{"compound": "monoclinic AsGe", "system": "2D sheet, 1L", "method": "rev-vdW-DF2", "energy of cleavage [J/m^2]": 0.41}
{"compound": "Ti2NbAl9", "space_group": "P-1", "system": "neutral Al vacancy (site 2 of 4), 24-atom cell, from the pure elements", "method": "DFT-r2SCAN", "defect formation energy [eV]": 2.98}
{"compound": "O8Ti3Zr", "space_group": "Immm, orthorhombic", "method": "DFT-PBEsol", "volume [Å³ per atom]": 10.9}
{"compound": "Al3As6GaIn2(100) slab", "space_group": "C2/m, monoclinic", "system": "film 6.8 angstroms in thickness", "method": "PET-OMat-S (machine-learned potential)", "specific surface energy [J/m^2]": 0.44}
{"compound": "PtSSe", "system": "Pt(S)^0 defect in a sheet, cell size N_atoms = 36", "method": "GFN1-xTB (tight binding)", "computed widest DOS gap near the Fermi level EF [eV]": 1.175, "computed E_gap (HOMO-LUMO) [eV]": 1.175}
{"compound": "marcasite-type As2Ru", "space_group": "Pnnm, orthorhombic", "system": "As(i)^0 defect, Ru-rich environment, 24 atoms per supercell", "method": "SevenNet-0 (machine-learned potential)", "defect formation energy [eV]": 2.29}
{"compound": "FeB-type SiTi(100) slab", "system": "film 6.5 angstroms in thickness", "method": "DFT-PBE", "average distance from each atom to its closest neighbor [Å]": 2.447, "distance between the top and bottom atomic planes of the slab [Å]": 4.846, "smallest interatomic separation [Å]": 2.381}
{"compound": "ZrSnS2Se2", "space_group": "Pm", "method": "PBE+D3(BJ)", "cell parameter a [Å]": 5.888, "lattice constant b [Å]": 3.707, "c-axis lattice parameter [Å]": 6.530, "density [g cm⁻³]": 5.037, "average distance from each atom to its closest neighbor [Å]": 2.588, "∠(a, c) of the conventional cell [degrees]": 92.10}
{"compound": "Bi2EuIn2(10-10) slab", "space_group": "P-3m1, trigonal", "system": "film 4.6 angstroms in thickness", "method": "DFT-PBEsol", "average distance from each atom to its closest neighbor [Å]": 3.049, "distance between the top and bottom atomic planes of the slab [Å]": 2.888, "smallest interatomic separation [Å]": 3.006}
{"compound": "AuIn", "space_group": "P4/mmm", "system": "(110) surface, 5.3 Å film", "method": "DFT-r2SCAN", "WF [eV]": 4.31}
{"compound": "IrO4Pt(100) slab", "space_group": "P-421m, tetragonal", "system": "film 6.9 angstroms in thickness", "method": "DFT (LDA)", "N(E) within ~0.2 eV of EF [states/eV per atom]": 0.833}
{"compound": "Cd3Mg3SSe11Zn6", "space_group": "P31m, trigonal", "method": "DFT-PBE", "directional harmonic mean hole mass ⟨1/mh*⟩⁻¹ [m_0]": 0.358}